gaseous nitrogen (N2), N atom (bonded to N; one of 2 alike), isolated molecule by CCSD(T) with a fixed core hole on r²SCAN+rVV10 geometries → core-level N 1s binding-energy shift (relative to N bonded to 3 H in gaseous NH3) 4.38 eV
amorphous HfO2 with 6.7 OH per nm², N atom (in C7H12HfNO; bonded to 2 C and Hf) of the adsorbed product of the step O-Hf(C5H5)(NMe2)2* + H2O → O-Hf(C5H5)(NMe2)(OH)* + HNMe2 (earlier: HfCp(NMe2)3 binds at O-H and loses NMe2 as HNMe2), coverage 0.84 per nm² by r²SCAN ΔSCF on r²SCAN+rVV10 geometries (remark: not checked against measurements; one small patch, and a learned potential made the glass; the product may have lower forms) → core-level N 1s binding-energy shift (relative to N bonded to 2 C and Hf in gaseous HfCp(NMe2)3, a mean over 3 such atoms) -0.89 eV, initial-state part of the N 1s shift (relative to N bonded to 2 C and Hf in gaseous HfCp(NMe2)3, a mean over 3 such atoms) -0.10 eV, final-state (screening) part of the N 1s shift (relative to N bonded to 2 C and Hf in gaseous HfCp(NMe2)3, a mean over 3 such atoms) -0.79 eV
wurtzite gallium(III) nitride, defect pair of a Li atom occupying a Ga lattice site and an Al atom occupying a Ga lattice site, charge -2, atom: N with 1 Al at 1.82 Å, 2 Ga at 1.88 to 1.89 Å and 1 Li at 2.05 Å, 1.8 Å from the defect by HSE06 ΔSCF on r²SCAN geometries (remark: such values missed their lab check) → core-level N 1s binding-energy shift (relative to the perfect crystal) -1.97 eV
bare (111) surface of cubic bixbyite In2O3, N atom (bonded to 2 C and Hf, and to In of the surface; one of 2 alike) of intact adsorbed Hf(NMe2)4, areal coverage of 0.56 per square nanometer by PBEsol ΔSCF on r²SCAN+rVV10 geometries (remark: not checked against measurements) → core-level N 1s binding-energy shift (relative to N bonded to 2 C and Hf in gaseous Hf(NMe2)4) 0.72 eV
NH2/NH-terminated β-Si3N4(0001) with 6.0 NH2 nm⁻² and 6.0 NH nm⁻², N atom (in C7H13HfN2; bonded to 2 C and Hf; accepting an H bond from N) of the adsorbed product of the step N-Hf(C5H5)(NMe2)2* + NH3 → N-Hf(C5H5)(NH2)(NMe2)* + HNMe2 (earlier: HfCp(NMe2)3 binds at N-H and loses NMe2 as HNMe2), areal coverage of 0.67 per square nanometer by HSE06 ΔSCF on r²SCAN+rVV10 geometries (remark: not checked against measurements; the product may have lower forms) → core-level N 1s binding-energy shift (relative to N bonded to 2 C and Hf in gaseous HfCp(NMe2)3, a mean over 3 such atoms) -1.03 eV
Si3N4 on polar-face GaN, N atom (bonded to 3 Si at 1.75 to 1.86 Å; 3.3 Å from the defect's centre; 2.8 Å into the amorphous Si3N4 from the interface at the N face (000-1) of GaN) at interstitial H (charge +1; 0.2 Å into the amorphous Si3N4 from the interface at the N face (000-1) of GaN) in a stack by PBEsol ΔSCF on HSE06 geometries (remark: atoms' shifts narrowly missed their lab check; one small model of the interface; includes this model's interface dipole) → core-level N 1s binding-energy shift (relative to the mean line inside the GaN without the defect) 0.84 eV, initial-state part of the N 1s shift (relative to the mean line inside the GaN without the defect) 0.25 eV, final-state (screening) part of the N 1s shift (relative to the mean line inside the GaN without the defect) 0.59 eV
bare β-Ga2O3(010), N atom (in C6H18HfN3; bonded to 2 C and Hf) of the adsorbed product of the step Hf(NMe2)4 → Hf(NMe2)3* + NMe2*, coverage 0.73 per nm² by HSE06 ΔSCF on r²SCAN+rVV10 geometries (remark: not checked against measurements; the surface is metastable, as it has a lower form; the product may have lower forms) → core-level N 1s binding-energy shift (relative to N bonded to 2 C and Hf in gaseous Hf(NMe2)4) 0.93 eV
bare Co(0001), N atom (bonded to 3 F, and to Co of the surface) of intact adsorbed NF3, coverage 1.19 per nm² by PBEsol ΔSCF on r²SCAN+rVV10 geometries (remark: not checked against measurements; at best metastable, as a reacted form is lower) → core-level N 1s binding-energy shift (relative to N bonded to 3 F in gaseous NF3, after adding the adsorbate-free surface's work function) -4.38 eV